Computed values

According to r2SCAN, cubic FeCrAs (F-43m) (remark: metallic, and in good metals electrons carry most of the heat) has a Pugh's ductility index (B/G) of 1.51, a compressional wave velocity of 4.59 km/s, a shear-wave speed c_s of 2.73 km/s, an average speed of sound of 3.02 km/s, a Debye temperature θ_D of 363 K and a κ_L,min of 0.91 W/mK.
At the r2SCAN level, tetragonal Ga2ZnCuLa (I-4m2) shows a V/N of 18.9 Å³/atom.
At the r2SCAN level, LaSb2O6 (P-31m) shows a CIE 1976 lightness of 42, an a* value of 1, a CIELAB b* (+ yellow, − blue) of -8 and a CIELAB chroma C* of 8.
According to r2SCAN, orthorhombic GaPd6Mg (Cmmm) has a ρλ along the worst axis of 16.8 ×10⁻¹⁶ Ω m².
According to r2SCAN, Pb2Ge(SeO3)4 (P21/c) has a m_h* (∥ b) of 2.2 m0, an effective mass of holes at 2° to the a-axis of 2.5 m0 and a hole effective mass at 2° from the c* axis of 14 m0.
At the r2SCAN level, K2Zn(SO4)2·6H2O Tutton salt shows an energy above the hull (EAH) of 0.0 meV per atom, a cohesive energy of 3.87 eV atom⁻¹ and a density ρ of 2.28 g/cm3. Experiment gives it a density of 2.2458 g/cm³ (293 K).
According to r2SCAN, cubic InCuNi4 (F-43m) has a formation energy from the elements of 0.05 eV atom⁻¹.
At the r2SCAN level, orthorhombic In3ScF6 (Fmmm) shows an effective mass of electrons of 0.43 m0.
At the r2SCAN level, LiTlTeS3 (Cmcm) shows a mean Bader effective charge Q_B of Li of 0.88 e, a mean Bader effective charge Q_B of Tl of 0.63 e, a mean Bader effective charge Q_B of Te of 1.20 e and a mean Bader effective charge Q_B of S of -0.90 e.
According to r2SCAN, tetragonal Ag4Y3Ca (P4/mmm) has an unscreened Drude ħω_p of 4.72 eV, a lowest principal unscreened plasma frequency of 4.45 eV, a lowest-energy plasmon of 11.23 eV, a −Re(ε)/Im(ε) at a wavelength of 633 nm of 0.88, a solar-weighted absorptance of an optically thick sample of 36 % and a VLT (10 nm film) of 55 %.
According to r2SCAN, KY(SO4)2 (P-3) has an O 2p electron count per atom (filled states) of 4.9 and an occupied O 2p band centre relative to the VBM of -2.56 eV.
At the r2SCAN level, hexagonal KCaCO3F (P-6m2) shows a rate of change of the band gap with pressure of 42.9 meV/GPa, a calculated band-gap deformation potential dE_g/d ln V of -2.55 eV, a calculated rate of change of the minimum vertical gap with the natural logarithm of volume of -2.56 eV and a bulk modulus of 59.5 GPa.